Calculated properties

At the r²SCAN level, Al2 Rh1 Ru1 (space group Fm-3m) shows a formation energy of -1.01 eV per atom.

According to optB88-vdW, KZnAuSe2 (space group Cmme) has a formation energy of -0.72 eV per atom.

At the GGA-PBEsol level, Cd7 S4 Se2 Te1 (space group Cm) shows a formation energy of -0.57 eV per atom.

According to MS-B86bl, Ba1 N1 Pt1 (space group P42/mmc) (remark: doubtful: it includes the strain energy of another functional's geometry) has a formation energy of -0.52 eV per atom.